{"compound": "the reaction Al(CH3)3* + MoO2Cl2* → Al(CH3)3Cl* + MoO2Cl* on Mo(111)", "method": "harmonic transition-state theory on RPBE//rev-vdW-DF2", "remark": "only an estimate, as no saddle converged", "log10 of the forward reaction rate per site in s⁻¹ at unit coverages and 200 °C": -14.5, "log10 of the forward reaction rate per site in s⁻¹ at unit coverages and 300 °C": -9.8, "log10 of the forward reaction rate per site in s⁻¹ at unit coverages and 400 °C": -6.4, "common logarithm of the rate constant of the back reaction in s⁻¹ per site, at 300 °C and unit coverages": -4.5}
{"compound": "the reaction Zn(C2H5)* + RhCl3* → Zn(C2H5)Cl* + RhCl2* on Rh(111)", "method": "harmonic transition-state theory on r2SCAN+rVV10//rev-vdW-DF2", "remark": "the same calculation in rev-vdW-DF2 missed its lab check on barriers; only an estimate, as no saddle converged; the slab's lower magnetic state isn't used; a reactant or product has no intact minimum", "log10 of the forward reaction rate per site in s⁻¹ at unit coverages and 200 °C": 12.2, "log10 of the forward reaction rate per site in s⁻¹ at unit coverages and 300 °C": 12.3, "log10 of the forward reaction rate per site in s⁻¹ at unit coverages and 400 °C": 12.3}
{"compound": "CH4* → CH3* + H* on the Ni/Si-terminated NiSi(010) surface (lattice parameters b < a < c)", "method": "harmonic transition-state theory on r2SCAN+rVV10//rev-vdW-DF2", "remark": "the same calculation in rev-vdW-DF2 missed its lab check on barriers", "log10 kf(200 °C) in s⁻¹": -2.0, "log10 kf(300 °C) in s⁻¹": 0.1, "log10 kf(400 °C) in s⁻¹": 1.6, "common logarithm of the rate constant of the back reaction in s⁻¹ per site, at 300 °C and unit coverages": -4.7, "log10 of the reactive uptake coefficient per gas-surface collision at T = 300 °C": -11.2}
{"compound": "CH3C(O)2CHC(CH2)O* dissociation to CH3C(O)2CHC(CH)O* + H* at the (10-15) surface of ruthenium", "method": "harmonic transition-state theory on r2SCAN+rVV10//rev-vdW-DF2", "remark": "the same calculation in rev-vdW-DF2 missed its lab check on barriers", "log10 kf(200 °C) in s⁻¹": 3.0, "log10 kf(300 °C) in s⁻¹": 4.8, "log10 kf(400 °C) in s⁻¹": 6.1, "common logarithm of the rate constant of the back reaction in s⁻¹ per site, at 300 °C and unit coverages": 7.2}